Calculated properties

Within LDA, Ba2Mg6SiGe2 (Amm2) (remark: doubtful: it includes the strain energy of another functional's geometry) is found to have a ΔE_mix vs. P-62m Ba₂Mg₆Ge₃ and P-62m Ba₂Mg₆Si₃ of -0.020 meV atom⁻¹.